{"compound": "dititanium nitride", "space_group": "P42/mnm", "system": "oxygen trapped by the titanium vacancy, relative to the vacancy-free host, O adjacent to 5 Ti and 2 N, H2O as O source and H2 as by-product, pure Ti as reservoir for the removed Ti", "method": "PBEsol on rescaled r2SCAN geometries", "remark": "not checked against measurements", "solution energy without ZPE correction [eV]": 2.04, "solution energy with zero-point vibrational energy (ZPVE) evaluated at the r2SCAN level [eV]": 1.82}
{"compound": "rhodium", "space_group": "Fm-3m", "system": "one helium atom captured by a single vacancy, He adjacent to 12 Rh, incl. vacancy formation, μ_He from He(g)", "method": "RPBE on rescaled r2SCAN geometries", "remark": "not checked against measurements", "solution energy without ZPE correction [eV]": 3.36, "solution energy with zero-point vibrational energy (ZPVE) evaluated at the r2SCAN level [eV]": 3.44}
{"compound": "rhodium silicide", "space_group": "Pnma", "system": "interstitial B, minimum-energy position, for B2H6 decomposing to dissolved B and free H2", "method": "RPBE on rescaled r2SCAN geometries", "remark": "not checked against measurements", "solution energy without ZPE correction [eV]": 1.48, "solution energy with zero-point vibrational energy (ZPVE) evaluated at the r2SCAN level [eV]": 1.15}
{"compound": "Al interstitial in a-Ru37Ta37N26", "system": "initially placed in the largest voids and relaxed, averaged over sites", "method": "RPBE on r2SCAN geometries", "remark": "not checked against measurements; a learned potential made the glass", "solution energy relative to bulk Al [eV]": 0.11}
{"compound": "HfO2 in non-crystalline form", "system": "one Ne atom, lowest-energy site in one cell, centered 2.07 Å from the nearest atom of the pristine glass, shortest contact Ne–O 2.30 Å", "method": "rev-vdW-DF2 on r2SCAN+rVV10 geometries", "remark": "not checked against measurements; a learned potential made the glass", "ΔE_sol (free gas → dissolved state, negative if exothermic) [eV]": 0.89}
{"compound": "Cu interstitial in a-GeS2", "system": "-1 charge state, Fermi level at the middle of the gap, averaged over supercells using the most stable site in each", "method": "PBEsol on r2SCAN geometries", "remark": "not checked against measurements; a learned potential made the glass; the guest binds to a flaw of the glass in some cells", "solution energy relative to bulk Cu [eV]": -0.24, "E_sol (ref. free Cu atom) [eV]": -4.31}
{"compound": "titanium nitride", "space_group": "Fm-3m", "system": "interstitial Zn", "method": "RPBE on r2SCAN geometries", "remark": "not checked against measurements", "solution energy of Zn relative to bulk Zn [eV]": 8.94}
{"compound": "tantalum carbide", "space_group": "Fm-3m", "system": "hydrogen trapped by the tantalum vacancy, H coordinated by 1 C, vacancy formation energy included, H referenced to H2 gas and removed Ta to elemental Ta", "method": "RPBE on rescaled r2SCAN geometries", "remark": "not checked against measurements", "solution energy without ZPE correction [eV]": 3.80, "solution energy with zero-point vibrational energy (ZPVE) evaluated at the r2SCAN level [eV]": 3.92}
{"compound": "nickel monosilicide", "space_group": "Pnma", "system": "Cu incorporated on the Si sublattice", "method": "r²SCAN", "remark": "not checked against measurements", "defect formation energy of dissolved Cu, chemical potentials fixed by bulk Cu and bulk Si [eV]": 1.01}
{"compound": "AuAl2", "space_group": "Fm-3m", "system": "interstitial N, most stable site, N taken from NH3 with release of H2", "method": "PBEsol on rescaled r2SCAN geometries", "remark": "not checked against measurements", "solution energy without ZPE correction [eV]": 2.51, "solution energy with zero-point vibrational energy (ZPVE) evaluated at the r2SCAN level [eV]": 2.09}
{"compound": "amorphous Si42C10O64 cell representing H-free SiOC with 9 at.% C", "system": "one HCl molecule, lowest-energy site in one cell, centered 3.26 Å from the nearest atom of the pristine glass, shortest contact H–O 2.03 Å", "method": "r2SCAN on r2SCAN+rVV10 geometries", "remark": "not checked against measurements; the glass is a bond-switching model; for the intact gas, which may also react with the glass", "ΔE_sol (free gas → dissolved state, negative if exothermic) [eV]": -0.23}
{"compound": "an extra K atom in amorphous silicon oxycarbide with 9% C and no H", "system": "charge +1, Fermi level at mid-gap, mean over cells' lowest sites", "method": "PBEsol on r2SCAN geometries", "remark": "not checked against measurements; the glass is a bond-switching model", "solution energy relative to bulk K [eV]": -2.25, "E_sol (ref. free K atom) [eV]": -3.17}
{"compound": "low-density non-crystalline SiO2", "system": "one NH3 molecule, lowest-energy site in one cell, centered 2.45 Å from the nearest atom of the pristine glass, shortest contact N–Si 2.00 Å", "method": "PBE0-D3(BJ) on r2SCAN+rVV10 geometries", "remark": "not checked against measurements; the glass is a bond-switching model", "ΔE_sol (free gas → dissolved state, negative if exothermic) [eV]": -0.98}
{"compound": "Cu interstitial in a-GeSe", "system": "-1 charge state, Fermi level at the middle of the gap, averaged over supercells using the most stable site in each", "method": "PBEsol on r2SCAN geometries", "remark": "not checked against measurements; a learned potential made the glass", "solution energy relative to bulk Cu [eV]": 0.02, "E_sol (ref. free Cu atom) [eV]": -4.05}
{"compound": "cobalt disilicide", "space_group": "Fm-3m", "system": "Au incorporated on the Co sublattice", "method": "optB86b-vdW on r2SCAN geometries", "remark": "not checked against measurements", "defect formation energy of dissolved Au, chemical potentials fixed by bulk Au and bulk Co [eV]": 1.99}
{"compound": "hafnium carbide", "space_group": "Fm-3m", "system": "interstitial H, ground-state configuration, H adjacent to 1 C, H2 gas as the H reservoir", "method": "PBEsol on rescaled r2SCAN geometries", "remark": "not checked against measurements", "solution energy without ZPE correction [eV]": 0.72, "solution energy with zero-point vibrational energy (ZPVE) evaluated at the r2SCAN level [eV]": 0.89}
{"compound": "tungsten", "space_group": "Im-3m", "system": "one fluorine atom captured by a single vacancy, relative to the vacancy-free host, F adjacent to 5 W, HF as F source and H2 as by-product", "method": "PBEsol on rescaled r2SCAN geometries", "remark": "not checked against measurements", "solution energy without ZPE correction [eV]": 5.00, "solution energy with zero-point vibrational energy (ZPVE) evaluated at the r2SCAN level [eV]": 4.92}
{"compound": "Be interstitial in a-Si3N4", "system": "q = 0, average of the lowest-energy sites of the cells", "method": "DD-PBE0 on r2SCAN geometries", "remark": "not checked against measurements; a learned potential made the glass; the guest binds to a flaw of the glass in some cells", "E_sol (ref. free Be atom) [eV]": -4.25}
{"compound": "OsAl", "space_group": "Pm-3m", "system": "hydrogen trapped by the aluminum vacancy, H with 1 Os and 3 Al neighbors, one Os having left its site to become an antisite on the Al sublattice, including vacancy formation, H and Al chemical potentials from gaseous H2 and pure Al", "method": "RPBE on rescaled r2SCAN geometries", "remark": "not checked against measurements", "solution energy without ZPE correction [eV]": 2.72, "solution energy with zero-point vibrational energy (ZPVE) evaluated at the r2SCAN level [eV]": 2.80}
{"compound": "TiAl3", "space_group": "I4/mmm", "system": "F trapped at a vacancy of Al, the lowest of the inequivalent Al sites, F next to 2 Ti and 2 Al, including the vacancy's formation, F taken from HF with release of H2, removed Al referred to the pure element", "method": "r²SCAN", "remark": "not checked against measurements", "solution energy without ZPE correction [eV]": 2.15, "ZPE-corrected solution energy [eV]": 2.07}
{"compound": "molybdenum mononitride", "space_group": "Pnma", "system": "Ag incorporated on the N sublattice, chemical-potential range limited by precipitation of the pure elements or by vacancies forming spontaneously, without other compounds as competing phases", "method": "r²SCAN", "remark": "not checked against measurements; the perfect host can distort, which makes this less sure", "dissolution energy of Ag from bulk Ag (Mo-rich) [eV]": 7.02, "dissolution energy of Ag from bulk Ag (N-rich) [eV]": 8.04}
{"compound": "tungsten carbide", "space_group": "P-6m2", "system": "interstitial O, energetically preferred site, O with 3 W and 6 C neighbors, H2O as the O source, H2 released", "method": "PBEsol on rescaled r2SCAN geometries", "remark": "not checked against measurements", "solution energy without ZPE correction [eV]": 4.73, "solution energy with zero-point vibrational energy (ZPVE) evaluated at the r2SCAN level [eV]": 4.57}
{"compound": "vanadium nitride", "space_group": "P-6m2", "system": "Cu incorporated on the N sublattice", "method": "RPBE on r2SCAN geometries", "remark": "not checked against measurements", "Cu impurity formation energy, referenced to bulk Cu and N2 [eV]": 7.88}
{"compound": "platinum", "space_group": "Fm-3m", "system": "interstitial B, B at the most stable site, with 6 Pt neighbors, α-rhombohedral boron reference", "method": "r2SCAN+rVV10 on rescaled r2SCAN geometries", "remark": "the same calculation in r2SCAN missed its lab check on heats of solution; run without spin, though r2SCAN would give the crystal moments", "solution energy without ZPE correction [eV]": -0.28}